DFT results

According to DFT (r2SCAN), Pr2Co6Al19 (space group C2/m, no. 12) has a mean Pr Bader volume of 20.5 Å³, a mean Co Bader volume of 29.6 Å³ and a mean Al Bader volume of 10.5 Å³.